compound, theory, remark, exchange rate per path for step descent at 25 °C [s⁻¹], exchange rate per path for step descent at 100 °C [s⁻¹], exchange rate per path for step descent at 250 °C [s⁻¹], exchange rate per path for step descent at 400 °C [s⁻¹]
isolated Al adatom at the A step of stepped Ag(111) (square microfacet), transition-state theory on PBEsol with r2SCAN+rVV10's prefactor, "the same calculation in r2SCAN+rVV10 missed its lab check on barriers; the adatom is metastable, as it's lower once it enters or rearranges the surface; the prefactor is assumed, and may be tenfold off; only a scale, as the barrier is under 3 kT", 1.5e+12, 1.7e+12, 1.9e+12, 2.1e+12
single Cr atom adsorbed at the B step edge (triangular microfacet) of Cu(111), transition-state theory on RPBE with r2SCAN+rVV10's prefactor, "the same calculation in r2SCAN+rVV10 missed its lab check on barriers; the prefactor is assumed, and may be tenfold off", 4.4e+08, 2.3e+09, 1.5e+10, 4.1e+10